Simulation summary

Within TASK, •C(C)_3 defect near the interface of SiO$_{2}$ on diamond(111) (0.9 Å into the diamond from interface 1) (remark: one site in one model; the same calculation in HSE06 failed its lab check on Si and SiC) is found to have a transition level above valence band of diamond (0/-1) of 2.39 eV.